With HSE06 (relaxed in HSE06), we obtain for self-trapped holes (a peroxide at charge +2) in amorphous In-Ga-Zn oxide (In:Ga:Zn = 1:1:2) (on atoms within a few Å of an O site at the top of the valence band, originally bonded to Zn at 1.95 Å, Zn at 2.02 Å, In at 2.12 Å, In at 2.35 Å, Fermi level at the conduction band minimum, against the perfect film) (remark: a learned potential made the glass; not checked against measurements, and a related check on crystals missed; one site in one model) a formation energy of the defect in the +2 charge state of 3.41 eV. Calculations on a single ruthenium adatom at the Ni-substituted A step (square microfacet) of Ru(0001), Ni in every third edge site with RPBE (remark: functionals disagree on its spin; the added element's arrangement is assumed) yield a step-foot site energy referenced to the terrace of -0.856 eV. With r2SCAN+rVV10//rev-vdW-DF2, we obtain for the reaction Si2H6* → 2 SiH3* on Si-terminated tetragonal MoSi2(112) precovered with 3.6 (Cp) per nm² (1.65 nm² cell) (remark: not checked against measurements; the layer rearranges into a higher form than its reference, and a lower one may exist; the search may have missed a lower arrangement of the layer) a ΔE_rxn (species adsorbed separately) of -0.59 eV. With r2SCAN+rVV10, we obtain for the etch step (*O)2SiF2 + HF(g) + H2O(g) → (*O)SiF3 + *OH + H2O(g) (HF breaking the Si-O back bond, with H2O as the proton's relay; once the site has reacted with 1 HF) on hydroxylated α-quartz SiO2(10-10) with 7.6 vicinal silanols nm⁻² (1.31 nm² surface cell) (remark: not checked against measurements; a better way to the gas may need less) a desorption energy E_des of the volatile product of 0.09 eV. Calculations on the band of the Mo-Cl stretch of Cl bonded to Mo (one mode per cell) at the reacting site after the step MoO2Cl2 → MoO2Cl* + Cl* on uncovered GaAs(110) (cell area 1.4 nm²) with rev-vdW-DF2 (remark: not checked against measurements; the product may have lower forms) yield an infrared intensity I⊥ (per cell, field perpendicular to the surface plane) of 38 km/mol. Calculations on the transition state for the gas-phase protolysis reaction Ta(CH3)3Cl2 + HCOOH → Ta(HCOO)(CH3)2Cl2 + CH4 (reaction path with spin multiplicity 1) with ωB97X-D3(BJ) yield a forming H–C bond length of 1.49 Å and a Mayer bond order of the forming H-C bond of 0.35. With r2SCAN+rVV10, we obtain for 1L GeSe (SnS-type) with a neutral 180° domain wall (at -2% strain along the armchair axis with the other axis held, started on a row with an upper metal, two walls per 6 cells) (remark: not checked against measurements; the wall may be at a saddle, and functionals differ widely) a domain wall formation energy (< 0 when stripe domains are lower in energy) of 163.91 meV/Å and a maximum polar displacement between domain walls normalized to the single-domain value of 1.03. With HSE06, we obtain for a Pd-on-Mg substitution (PdMg) in magnesium aluminate spinel (remark: less sure for a partly filled d or f shell; the host's gap may be too narrow) a (+1/0) donor level above the valence band of 2.27 eV, a (+1/0) donor level below the conduction band of 4.91 eV, a (0/-1) acceptor level above the valence band of 4.13 eV, a (0/-1) acceptor level below the conduction band of 3.06 eV, a (-1/-2) double acceptor level above the valence band of 6.13 eV and a (-1/-2) double acceptor level below the conduction band of 1.05 eV. With HSE06, we obtain for Ti on Al's site in InAl3As4 (space group P-43m) (an ordered alloy) (remark: this method missed its lab check) a most positive stable charge state of 1 e and a minimum stable charge state of -1 e. With r2SCAN+rVV10//rev-vdW-DF2, we obtain for Pt(CO) adsorbed on Pt(111) (remark: the same calculation in rev-vdW-DF2 missed its lab check) a formation energy ΔEf with respect to solid platinum and gaseous CH4, H2O and H2 of 1.89 eV. With r2SCAN+rVV10, we obtain for the etch step (*Ge)2(*GeH)Ge(OH) + H2O(g) + H2O(g) → (*Ge)(*GeH)Ge(OH)2 + *GeH + H2O(g) (H2O breaking the Ge-Ge back bond, with a second H2O as the proton's relay) on Ge(100)-(2×1), with one H on each dimer atom (1.28 nm² cell) (remark: its k-points omit Γ, so the gap may be too wide) a calculated initial thin-slab band gap including surface states of 1.39 eV, a calculated transition-state bandgap of the thin slab with surface states of 1.27 eV and a calculated band gap Eg of the thin slab after reaction (surface states included, any gas-phase product removed) of 1.39 eV. Calculations on a V_O carrying 2 extra H atoms near the SiO2 interface with the polar faces of GaN (amorphous SiO2 on GaN(0001) (Ga face), interface no. 1, 0.7 Å from the interface into the SiO2) with HISS (remark: one site in one model; a metastable level in HSE06; the same calculation in HSE06 missed its lab check) yield a thermodynamic charge transition level ε(+2/+1) referenced to the GaN valence band maximum of 2.92 eV and a thermodynamic charge transition level ε(+1/0) referenced to the GaN valence band maximum of 1.68 eV. Calculations on a B atom (bonded to 3 Cl, and to O of the surface) of intact adsorbed BCl3 on β-Si3N4(0001) with 6.0 OH and 6.0 NH per nm² (coverage 0.67 per nm²) with r2SCAN ΔSCF on r2SCAN+rVV10 geometries (remark: not checked against measurements; the surface is metastable, as it has a lower form; a bond of the surface opens) yield a shift in B 1s core ionisation energy relative to boron attached to 3 Cl in BCl3 gas of -1.88 eV, an initial-state component of the B 1s binding energy shift with respect to B coordinated by 3 Cl atoms in gaseous BCl3 of -0.70 eV and a screening contribution to the B 1s binding energy shift with respect to B bound to 3 Cl atoms in gaseous BCl3 of -1.18 eV. With PBEsol at r2SCAN's lattice, we obtain for the B-As pair (BGa–AsN) in hexagonal gallium nitride (charge state +2, C1 symmetry) an average B–N bond length over 3 bonds to the defect B of 1.544 Å. Calculations on the reaction Rh(cod)(Cp)* → Rh(cyclo[CCHCHCHCH])(cod)* + H* on Rh(211) precovered with 11.2 H per nm² (1.78 nm² cell, cod: 1,5-cyclooctadiene) with RPBE//rev-vdW-DF2 yield an energy of the activated complex relative to the reactant in the gas phase of 2.33 eV and a difference in gas-referenced transition-state energy between the covered and clean surfaces (covered − clean) of 1.67 eV. With HSE06, we obtain for a Ge-on-Bi substitution (GeBi) in rhombohedral bismuth telluride (remark: a charge may not be stable; a further charge may be stable; this method missed its lab check) a most positive stable charge state of 1 e and a minimum stable charge state of -1 e. With r2SCAN ΔSCF on r2SCAN+rVV10 geometries, we obtain for a Hf atom (in Cl2Hf; bonded to 2 Cl, and to 3 O of the surface) of the adsorbed product of the step O-H* + O-HfCl3* → (O)2HfCl2* + HCl (earlier: HfCl4 binds at O-H and loses Cl as HCl) on hydroxylated monoclinic HfO2(001) surface (7.6 bridging OH/nm²) (adsorbed at a surface density of 0.95 × 10¹⁴ per cm²) (remark: not checked against measurements; the product may have lower forms; less sure for a transition metal in a compound) a shift in Hf 4f7/2 core ionisation energy relative to hafnium attached to 4 Cl in HfCl4 gas of -2.63 eV, an initial-state component of the Hf 4f7/2 binding energy shift with respect to Hf coordinated by 4 Cl atoms in gaseous HfCl4 of -1.58 eV and a screening contribution to the Hf 4f7/2 binding energy shift with respect to Hf bound to 4 Cl atoms in gaseous HfCl4 of -1.05 eV. Calculations on gaseous SiH2(NiPr2) (name: (diisopropylamido)dihydridosilicon) with binary-encounter-Bethe (BEB) theory on G0W0 levels//ωB97X-D3(BJ) (remark: this method missed its lab check) yield a peak total electron-impact ionisation cross-section of 24.4 Å². Calculations on Co(EtCp)2 adsorbed on Si-terminated CoSi2(111) precovered with 4.7 I per nm² (surface cell area 1.49 nm²) with RPBE//rev-vdW-DF2 (remark: the same calculation in rev-vdW-DF2 missed its lab check on clean surfaces; includes a transfer of charge that depends on the cell, and is probably overstated) yield an E_ads (negative if bound) of 0.00 eV and a ΔE_ads relative to the clean surface (positive = weaker adsorption) of 0.57 eV. Calculations on the reaction Ge2H6(g) → GeH3* + GeH3* (dissociative adsorption; GeH3 goes to the Ge atom and GeH3 to the Sn atom) at neighbouring atoms of two dimers in one row (bare Ge and bare Sn) on Ge(001)-(2×1) with all other surface sites capped by H (2.56 nm² surface cell) with rev-vdW-DF2//r2SCAN+rVV10 (remark: r2SCAN+rVV10 missed its lab check on barriers; a lower path may exist) yield an activation energy from the adsorbed state of 0.82 eV, an ETS − E(separated reactants) of 0.35 eV, an activation energy for the back reaction of 2.00 eV and a ΔE‡_overall, largest rise from any state to a subsequent one of 0.82 eV. Calculations on the H-vacancy pair (H_i–V_B) in BN (boron nitride) (space group F-43m, #216) (spin-1/2 center with charge -1, near-Cs symmetry) with PBEsol on HSE06 geometries yield a N↑ − N↓ summed over all B atoms of 0.02 electrons, a N↑ − N↓ summed over all H atoms of 0.02 electrons and a N↑ − N↓ summed over all N atoms of 0.96 electrons. With LAK on r2SCAN geometries, we obtain for InAs (F-43m) with B on 1.56% of the In sites (2.8×10²⁰ cm⁻³) (periodic array of neutral dopants, at the undoped r2SCAN+rVV10 lattice, no spin-orbit coupling) (remark: not checked against measurements) a CB velocity ratio (doped/undoped, corrected for zone folding, at the EF expected for 1 e⁻ per dopant) of 0.98, a retained spectral weight (unfolded conduction band, at the level for 1 electron/dopant) of 89 %, a B character of the conduction band at the Fermi level corresponding to one electron per dopant of 2.8 % and a replaced-atom character of the undoped conduction band at the energy corresponding to a filling of one electron per dopant of 0.9 %. With PBEsol, we obtain for interfacial diffusion of C at the Mo(110)/TiN(111) coincidence interface with Ti-terminated TiN (14:13 heterointerface supercell, azimuthal angle 0.8°, misfit strain of 0.2% and -2.7% accommodated in TiN) (remark: the same calculation in r2SCAN missed its lab check; an idealized interface) an energy of substitutional C relative to the lowest-energy C configuration there of 2.87 eV and an E(C_i) − E(most stable C state there) of 0.00 eV. With r²SCAN, we obtain for interstitial H in amorphous In-Hf oxide (In:Hf = 5:1) (charge -1, with H bonded to In at 1.82 Å, In at 2.25 Å, and 2.33 Å from the nearest O) (remark: a learned potential made the glass; this method's wavenumbers just missed their lab check) a maximum harmonic vibrational wavenumber of H of 1500 cm⁻¹ and a Bader charge of the hydrogen atom of -0.46 e. With rev-vdW-DF2, we obtain for the saddle-point configuration for an inward F hop at the Al-terminated NiAl(100) surface (4.5 F nm⁻² adsorbed layer with 3 atoms per cell, most weakly bound atom, between its lowest-energy site at depth 0 to 2.15 Å and that at depth 2.15 to 4.3 Å, other atoms of the layer left on the surface) a greatest distance moved by a host atom under the combined influence of the cell's F atoms of 0.49 Å and an energy cost of the host-lattice distortion caused by all F atoms in the cell together of 2.01 eV. With r²SCAN, we obtain for (10-10) cleavage with C occupying interstitial sites on the fracture plane in TaN (tantalum nitride) (space group P-6m2, #187) (WC-type, 1/4 C per primitive surface cell (2.95 per nm²), neutral, cleavage plane between layers spaced 1.70 Å, one side N-terminated, the other Ta-terminated) (remark: not checked against measurements; r2SCAN probably overstates the clean faces' magnetism) a rigid ΔW_sep per C atom (doped minus pure crystal) of -3.22 eV, a maximum traction under rigid separation of 58.6 GPa and a peak traction change Δσ_max/σ_max,0 relative to the pure crystal of -6.9 %. With rev-vdW-DF2, we obtain for the band of the bend of H bonded to two Si (one mode per cell) at the reacting site after the step SiH2Cl* → SiH* + HCl(g) (at two bonded surface atoms (Si-SiH2Cl and Si-H)) on otherwise H-terminated Si(110) (cell area 1.3 nm²) (remark: not checked against measurements; the product may have lower forms) an infrared intensity I⊥ (per cell, field perpendicular to the surface plane) of 1.5 km/mol. With PBEsol on rescaled r2SCAN geometries, we obtain for a free-standing 3.66 nm thick (001) film of Al3Zr (space group I4/mmm) (D023 structure, 25 atomic layers, both faces Al-terminated and cut 2.14 Å above the next Al/Zr layer) (remark: this method missed its lab check on elements' work functions) a work function of 4.20 eV. With RPBE, we obtain for phosphorus substituted on a Ti site at the CSL interface between C54-type TiSi2(001) and Ta-terminated WC-type TaN(0001) (one solute per 1.38 nm² of interface, 7:19 surface-cell match, rotation angle 4.2°, TaN under -1.2% and -1.8% in-plane strain, a shortest, c longest) (remark: the same calculation in r2SCAN missed its lab check; an idealized interface, with no sites tried inside the TaN; may depend strongly on the coverage; the conductor would break within itself first) a change in ideal work of separation per segregant atom, Rice-Wang thermodynamic model, segregant on the TaN fracture surface (negative if embrittling) of -2.21 eV. Calculations on a Fe-on-Ti substitution (FeTi) in rutile titanium dioxide (μ_tot(q = -1) = 5 μB, μ_tot(q = -2) = 4 μB) with DD-r2SCAN (remark: depends on the cell's size; the host also self-traps holes; such barriers missed their lab check, and real ones can be far lower) yield a height of the crossing point above the initial-state minimum in the configuration coordinate diagram, hole capture at q = -2 of 1.22 eV. With collision-limit rate theory on CCSD(T)//ωB97X-D3(BJ), we obtain for gas-phase ligand exchange between ZrF4 and TiCl4 to form ZrClF3 and TiCl3F (remark: not checked against measurements; no saddle was found, and the real rate may be far lower) a log10 of an upper limit on the rate constant (cm³ molecule⁻¹ s⁻¹) at 100 °C in the high-pressure limit of -9.8, a log10 of an upper limit on the rate constant (cm³ molecule⁻¹ s⁻¹) at 200 °C in the high-pressure limit of -9.7, a log10 of an upper limit on the rate constant (cm³ molecule⁻¹ s⁻¹) at 300 °C in the high-pressure limit of -9.6 and a log10 of an upper limit on the rate constant (cm³ molecule⁻¹ s⁻¹) at 400 °C in the high-pressure limit of -9.6. Calculations on the third transition state in the aqueous cleavage of the Si-O bond of Si(OSiH3)F2-OSiH3 (a cluster model of SiO2) by acid hydrolysis with H3O⁺ (6 further explicit waters, etchant at 1 mol/L, associative path; at this point: H transfer) with B3LYP-D4/C-PCM yield a Si–O_LG distance (LG: leaving group) of 1.833 Å and a magnitude of the imaginary vibrational frequency of 424 cm⁻¹.